Q: What does LAK on r2SCAN geometries give for a Ga atom (bonded to 4 O; 3.16 Å from the defect) at an O vacancy holding one H (charge +1; as H on metal; the missing O was bonded to 3 In and 1 Ga; nearest metals In at 1.9 Å, In at 2.1 Å, Ga at 2.4 Å, In at 2.4 Å and Ga at 3.3 Å) in InGaZnO4 with an amorphous structure (remark: such values missed their lab check; a learned potential made the glass; includes a lasting rearrangement of the glass; the sign means little, as η is near 1)?
A: The ⁷¹Ga QCC (C_Q) is 22.2 MHz.